DFT results

Crystal	Case	Theory	Remark	Result
alpha-aluminium oxide	N_O, charge 0, spin 1/2, about C2 symmetry, nucleus: O with 4 Al at 1.85 to 1.97 Å, 2.86 Å from the atom with the most spin, mean of 2 alike	hybrid DFT (HSE06)	-	principal ¹⁷O hyperfine value (smallest in size) 0.39 MHz; principal ¹⁷O hyperfine value (middle in size) 0.43 MHz; principal ¹⁷O hyperfine value (largest in size) -2.37 MHz; core-polarization part of the isotropic ¹⁷O hyperfine coupling 0.47 MHz
CuCl(110) slab	reaction Cu(CNCH3)2* + Cl* → Cu vacancy + CuCl(CNCH3)2(g) at a top Cu atom (originally bonded to 3 Cl), surface area of 1.60 nm² per cell	RPBE//r2SCAN+rVV10	not checked against measurements; the whole slab distorted, so it may not be the real surface	desorption energy of the etch product 0.35 eV
an isolated pair of neutral Sc and I atoms	lowest electronic state found, classical scattering by the repulsive part of the potential, by centre-of-mass energy	scalar-relativistic ωB97M-V	not checked against measurements	momentum-transfer cross section (at 100 eV) 5.01 Å²; momentum-transfer cross section (at 300 eV) 2.97 Å²; momentum-transfer cross section (at 1000 eV) 1.48 Å²; momentum-transfer cross section (at 3000 eV) 0.743 Å²
clean Cu(111) surface	reaction Hf(NMe2)4 → C8H23HfN4* + H* (by C-H scission; Hf(NMe2)4 = tetrakis(dimethylamido)hafnium) at a full inhibitor layer of butylphosphonic acid (bound by BuPO3H2 → PC4H10O3* + ½ H2; 5.4 per nm²), A = 1.48 nm² per cell	rev-vdW-DF2//r2SCAN+rVV10	not checked against measurements; a surface atom is drawn up, over an unknown barrier; from a constrained structure, not a true saddle	transition-state energy (relative to the separated reactants) 3.16 eV; activation barrier (from the adsorbed state) 3.64 eV
clean Si(111)-2×2 with adatoms	reaction SiH4(g) → SiH3* + H* (dissociative adsorption; SiH3 goes to the Si rest atom and H to the Si adatom) at an adatom and the nearest rest atom (bare Si and bare Si), 1.54 nm² cell	transition-state theory on r2SCAN+rVV10	this method missed its lab check on barriers	log10 of the rate of crossing the barrier in s⁻¹ (from the gas at 1 Torr, per free site, 400 °C) -0.3; log10 of the rate of crossing the barrier in s⁻¹ (from the gas at 1 Torr, per free site, 600 °C) 0.6; log10 of the rate of crossing the barrier in s⁻¹ (from the gas at 1 Torr, per free site, 800 °C) 1.3; log10 of the rate of crossing the barrier in s⁻¹ (from the gas at 1 Torr, per free site, 1000 °C) 1.7; log10 of the rate constant of crossing the barrier in s⁻¹ (from the adsorbed state, 400 °C) 6.1; log10 of the rate constant of crossing the barrier in s⁻¹ (from the adsorbed state, 600 °C) 7.3
HfO2 (amorphous)	reaction Hf-O + H2O → Hf-OH + H-O of one molecule with one Hf-O bond, in the pre-reaction complex at one representative 2.48 Å Hf–O bond, attacked Hf coordinated by 7 O, leaving O by 3 Hf at 96° and 138° to that bond	r2SCAN+rVV10	a learned potential made the glass; other bonds change too	Bader charge of the attacked Hf 2.60 e; Bader charge of the leaving O -1.35 e; Bader charge of the molecule's O -1.34 e; Bader charge of the transferred H 0.65 e
sphalerite-structure GaN:Sc (16.7 at.% of cations)	0 GPa, Ga40Sc8N48 quasirandom supercell, single configuration	DFT-PBEsol	not checked against measurements	energy relative to the wurtzite phase 18.2 meV per formula unit
dissociation of gaseous AlCl(OH)⁻ into AlCl⁻ and OH	-	ωB97M-V//ωB97X-D3(BJ)	not checked against measurements	dissociation energy at 0 K 5.25 eV